Computed values

r2SCAN shifted to the HSE06 gap predicts that Dy3NiGaS7 [P6_3, no. 173] (remark: 4f levels left out) has a direct optical absorption onset E_onset at 1 μm⁻¹ of 2.97 eV, a calculated energy difference ΔE (absorption onset minus band gap) of 0.12 eV, a direct optical absorption onset E_onset at 10 μm⁻¹ of 3.08 eV, an α_dir(589 nm) of 0.00 per μm and an ideal solar cell efficiency for a 0.5 μm thick absorber with direct absorption only of 4.7 %.